Calculated properties

Mo(N(CH3)2)3 adsorbed on Si-terminated tetragonal MoSi2(112) precovered with 1.2 N(CH3)2 per nm², 1.65 nm² cell / rev-vdW-DF2 / net QTAIM charge on the adsorbate: -1.59 e / work-function difference between the surface with and without the adsorbate: -0.61 eV / top harmonic vibrational frequency of the adsorbed species: 3035 cm^-1
AlEt3 adsorbed on bare monoclinic HfO2(001), intact molecule, surface coverage 0.95 nm^-2 / r²SCAN+rVV10 (remark: the surface is metastable, as it has a lower form; at best metastable, as a reacted form is lower in r2SCAN+rVV10) / net atoms-in-molecules (Bader) charge on the adsorbate: 0.17 e / E$_{vac}$(after adsorption) − E$_{vac}$(before adsorption): -0.44 eV
CF$_3$C(O)$_2$CC(CF$_3$)O on Rh(100) / rev-vdW-DF2 / net QTAIM charge on the adsorbate: -1.57 e / change in work function due to adsorption of one adsorbate per 1.82 nm²: 0.45 eV / top harmonic vibrational frequency of the adsorbed species: 1338 cm^-1
H$_2$O(ads) on Ir(211) at a preadsorbed hfac coverage of 1.6 nm⁻², 1.82 nm² cell, hfac: hexafluoroacetylacetonate / rev-vdW-DF2 / net QTAIM charge on the adsorbate: 0.14 e / work-function difference between the surface with and without the adsorbate: -0.03 eV / top harmonic vibrational frequency of the adsorbed species: 3472 cm^-1
SiH2(NEt2)2 adsorbed on bare β-Si3N4(0001), intact molecule, surface coverage 0.67 nm^-2 / r²SCAN+rVV10 (remark: partly dissociated, with a bond stretched by over 18%; the surface is metastable, as it has a lower form; at best metastable, as a reacted form is lower in r2SCAN+rVV10) / net atoms-in-molecules (Bader) charge on the adsorbate: 0.02 e / E$_{vac}$(after adsorption) − E$_{vac}$(before adsorption): -1.23 eV
SiH3SiHSiH3 adsorbed on Co/Si-terminated CoSi(100) precovered with 2.6 acac per nm², 1.56 nm² cell, acac: acetylacetonate / rev-vdW-DF2 / net QTAIM charge on the adsorbate: -0.04 e / work-function difference between the surface with and without the adsorbate: 0.19 eV / top harmonic vibrational frequency of the adsorbed species: 2145 cm^-1
ethanethiol/Re(0001) adsorption system with a bare substrate surface, intact molecule, surface coverage 0.95 nm^-2 / r²SCAN+rVV10 (remark: at best metastable, as a reacted form is lower in r2SCAN+rVV10) / net atoms-in-molecules (Bader) charge on the adsorbate: -0.11 e / ΔΦ$_{ads}$: -1.10 eV
Al(C$_2$H$_5$)$_3$(ads) on (Al,Co)-terminated CoAl(110) with preadsorbed Al (14.3 nm⁻²), supercell area of 0.91 nm² / rev-vdW-DF2 (remark: an adsorbed state may be short-lived; it may split as it lands) / net QTAIM charge on the adsorbate: -0.49 e / work-function difference between the surface with and without the adsorbate: -0.12 eV / top harmonic vibrational frequency of the adsorbed species: 2997 cm^-1
SiH$_4$ on Si-terminated CoSi$_2$(111) pre-covered with 4.0 Cp nm⁻², supercell area of 1.49 nm² / rev-vdW-DF2 (remark: the layer has a lower arrangement that the search missed) / net QTAIM charge on the adsorbate: 0.00 e / work-function difference between the surface with and without the adsorbate: 0.03 eV / top harmonic vibrational frequency of the adsorbed species: 2191 cm^-1
NH$_2$NH adsorbed on Mo(110) already carrying 1.7 C$_6$H$_6$ adsorbates per square nanometre, supercell area of 1.75 nm² / rev-vdW-DF2 / net QTAIM charge on the adsorbate: -0.55 e / work-function difference between the surface with and without the adsorbate: -0.27 eV / top harmonic vibrational frequency of the adsorbed species: 3311 cm^-1
O3 adsorbed on bare rutile GeO2(110), coverage 0.93 per nm², intact / r²SCAN+rVV10 / net atoms-in-molecules (Bader) charge on the adsorbate: -0.08 e / E$_{vac}$(after adsorption) − E$_{vac}$(before adsorption): -0.45 eV
NiCp(NO) adsorbed on Ni/Si-terminated NiSi(111) precovered with 1.9 (Cp) per nm², supercell area of 1.54 nm² / rev-vdW-DF2 / net QTAIM charge on the adsorbate: -2.11 e / work-function difference between the surface with and without the adsorbate: -0.01 eV / top harmonic vibrational frequency of the adsorbed species: 3150 cm^-1
InMe3 adsorbed on Ge(111), with one H on each top Ge atom, coverage 0.80 per nm², intact / r²SCAN+rVV10 (remark: at best metastable, as a reacted form is lower in r2SCAN+rVV10) / net atoms-in-molecules (Bader) charge on the adsorbate: -0.05 e / E$_{vac}$(after adsorption) − E$_{vac}$(before adsorption): 0.20 eV
W(NtBu)2(NMe2)2 adsorbed on fluorinated bixbyite Y2O3(111), with 3.1 bridging F per nm², intact molecule, surface coverage 0.52 nm^-2 / r²SCAN+rVV10 / net atoms-in-molecules (Bader) charge on the adsorbate: -0.11 e / E$_{vac}$(after adsorption) − E$_{vac}$(before adsorption): -0.53 eV
AlI_ad on the RhAl(110) facet terminated by both Al and Rh and already bearing P adatoms at an areal density of 7.9 nm⁻², supercell area of 1.01 nm² / rev-vdW-DF2 (remark: the surface itself rearranges; the layer rearranges into a lower form than its reference; the search may have missed a lower arrangement of the layer) / net QTAIM charge on the adsorbate: 1.27 e / work-function difference between the surface with and without the adsorbate: 0.24 eV / top harmonic vibrational frequency of the adsorbed species: 372 cm^-1
CH3NCH adsorbed on Al/Ru-terminated RuAl(110) / rev-vdW-DF2 / net QTAIM charge on the adsorbate: -0.84 e / change in work function due to adsorption of one adsorbate per 1.01 nm²: -0.51 eV / top harmonic vibrational frequency of the adsorbed species: 3001 cm^-1
Hf(NMe2)4 adsorbed on GaN(0001), with H on three in four of the top Ga atoms, coverage 0.95 per nm², intact / r²SCAN+rVV10 (remark: the slab has an unscreened polarization field; a bond of the surface opens) / net atoms-in-molecules (Bader) charge on the adsorbate: 0.19 e / E$_{vac}$(after adsorption) − E$_{vac}$(before adsorption): -1.90 eV
W(CO)6 adsorbed on bare Ti(0001), coverage 0.84 per nm², intact / r²SCAN+rVV10 (remark: may include a change of the slab's magnetic state; the slab's magnetism is unchecked; the slab's magnetism is probably much exaggerated; some Bader basins are ill defined) / net atoms-in-molecules (Bader) charge on the adsorbate: -6.81 e
HfCp(NMe2)3 adsorbed on hydroxylated wurtzite ZnO(0001), with 5.6 bridging OH per nm², intact molecule, surface coverage 0.92 nm^-2 / r²SCAN+rVV10 (remark: partly dissociated, with a bond stretched by over 18%; the slab has an unscreened polarization field; a bond of the surface opens) / net atoms-in-molecules (Bader) charge on the adsorbate: 0.08 e / E$_{vac}$(after adsorption) − E$_{vac}$(before adsorption): 1.92 eV
CH2CH2I adsorbed on Ru(0001) precovered with 5.9 Cl per nm², 1.02 nm² cell / rev-vdW-DF2 / net QTAIM charge on the adsorbate: 0.01 e / work-function difference between the surface with and without the adsorbate: -0.33 eV / top harmonic vibrational frequency of the adsorbed species: 3061 cm^-1
GaEt3 adsorbed on Si(110), with one H on each top Si atom, intact molecule, surface coverage 0.80 nm^-2 / r²SCAN+rVV10 / net atoms-in-molecules (Bader) charge on the adsorbate: -0.03 e / E$_{vac}$(after adsorption) − E$_{vac}$(before adsorption): 0.06 eV
surface-bound AlH$_2$ on aluminum-terminated Ni$_2$Al$_3$(10$\bar{1}$1) / rev-vdW-DF2 / net QTAIM charge on the adsorbate: -0.87 e / change in work function due to adsorption of one adsorbate per 1.21 nm²: 0.15 eV / top harmonic vibrational frequency of the adsorbed species: 1320 cm^-1
SnCl$_4$ adsorbed on the clean m-ZrO$_2$($\bar{1}$11) surface, intact molecule, surface coverage 0.75 nm^-2 / r²SCAN+rVV10 / net atoms-in-molecules (Bader) charge on the adsorbate: -0.16 e / E$_{vac}$(after adsorption) − E$_{vac}$(before adsorption): 0.41 eV
SiH$_3$N(CH$_3$)$_2$ adsorbed on the Si-terminated (110) face of Mo$_3$Si after preadsorption of 3.0 CO species per nm², supercell area of 1.35 nm² / rev-vdW-DF2 / net QTAIM charge on the adsorbate: -0.51 e / work-function difference between the surface with and without the adsorbate: -0.67 eV / top harmonic vibrational frequency of the adsorbed species: 3046 cm^-1